Simulation summary

| crystal | space group | theory | result |
|---|---|---|---|
| Ca5Sn5Zn2 | Immm | DFT (r2SCAN) | C11 106 GPa; C12 19.9 GPa; C13 31.5 GPa; C22 86.7 GPa; C23 26.2 GPa; C33 66.9 GPa |
| C12H12CoN8 | P2_1/c | r2SCAN+rVV10 | C11 26.2 GPa; C12 15.9 GPa; C13 29.8 GPa; C22 33.2 GPa; C23 18.7 GPa; C33 112 GPa |
| As4HfPd4Zr2 | Pm | DFT (r2SCAN) | C11 176 GPa; C12 102 GPa; C13 89.3 GPa; C22 199 GPa; C23 111 GPa; C33 245 GPa |
| Nb4Pt3Rh | C2/m | DFT (r2SCAN) | C44 170 GPa; C55 126 GPa; C66 153 GPa; C15 5.6 GPa; C25 -30.1 GPa; C35 40.6 GPa |
| Ga4In2Sn3 | C2/m | DFT (r2SCAN) | C44 2.7 GPa; C55 15.1 GPa; C66 16.5 GPa; C15 -9.1 GPa; C25 -6.2 GPa; C35 8.0 GPa |
| Se4Sr3Y | Cmmm | r2SCAN+rVV10 | C44 25.1 GPa; C55 61.3 GPa; C66 25.7 GPa |
| Br6Cs3V | R-3c | r2SCAN+U+rVV10 | C11 27.6 GPa; C12 11.2 GPa; C13 9.3 GPa; C33 8.9 GPa; C44 5.1 GPa; C14 -1.8 GPa |
| NiPtY2 | Pmc2_1 | DFT (r2SCAN) | C11 125 GPa; C12 96.5 GPa; C13 89.3 GPa; C22 137 GPa; C23 65.9 GPa; C33 113 GPa |
| CoRuSb4 | P2/m | DFT (r2SCAN) | C44 54.2 GPa; C55 116 GPa; C66 96.7 GPa; C15 -8.1 GPa; C25 -0.8 GPa; C35 8.0 GPa |
| MgGeB2O6 | C2/c | DFT (r2SCAN) | C46 -12.2 GPa |
| F6In2Sc | P-1 | DFT (r2SCAN) | C44 38.7 GPa; C55 31.6 GPa; C66 37.8 GPa; C14 15.0 GPa; C15 5.8 GPa; C16 1.5 GPa |
| MnIn2Se3S | P1 | r2SCAN+rVV10 | C44 24.5 GPa; C55 24.7 GPa; C66 24.8 GPa; C14 0.5 GPa; C15 2.5 GPa; C16 -2.7 GPa |
| Na2FeCl4 | Pbam | r2SCAN+U | C44 18.5 GPa; C55 11.2 GPa; C66 16.1 GPa |
| Cu3S3Sc | R-3 | DFT (r2SCAN) | C11 151 GPa; C12 64.1 GPa; C13 53.5 GPa; C33 159 GPa; C44 39.7 GPa; C14 1.3 GPa |
| Ni3Ga2Te2 | R-3m | DFT (r2SCAN) | C11 118 GPa; C12 50.2 GPa; C13 25.0 GPa; C33 23.5 GPa; C44 20.2 GPa; C14 -5.3 GPa |
| Mg3O24P6Ti4 | P-1 | r2SCAN+U | C24 6.0 GPa; C25 -7.9 GPa; C26 2.5 GPa; C34 -1.0 GPa; C35 -7.2 GPa; C36 0.5 GPa |
| CrMoTe4 | P1 | r2SCAN+rVV10 | C11 42.1 GPa; C12 22.8 GPa; C13 24.6 GPa; C22 73.8 GPa; C23 12.1 GPa; C33 80.2 GPa |
| C12H14N2NiO4 | C2/c | r2SCAN+rVV10 | C11 54.3 GPa; C12 40.2 GPa; C13 35.4 GPa; C22 46.7 GPa; C23 33.9 GPa; C33 42.7 GPa |
| Cu6Ga2Zn | C2/m | DFT (r2SCAN) | C46 -6.7 GPa |
| IrMgNiSc | F-43m | DFT (r2SCAN) | C11 181 GPa; C12 109 GPa; C44 80.2 GPa |
| As4HfNi2Pd2TiZr | Pm | DFT (r2SCAN) | C44 71.2 GPa; C55 56.5 GPa; C66 71.9 GPa; C15 6.1 GPa; C25 0.7 GPa; C35 4.2 GPa |
| RhSbS4 | C2/m | r2SCAN+rVV10 | C46 -8.4 GPa |
| chromous hydrazine sulfate | P-1 | r2SCAN+rVV10 | C44 11.4 GPa; C55 16.4 GPa; C66 36.9 GPa; C14 -2.2 GPa; C15 -1.4 GPa; C16 -10.3 GPa |
| BaO7Si2Zn2 | Cmcm | DFT (r2SCAN) | C44 29.0 GPa; C55 53.8 GPa; C66 28.1 GPa |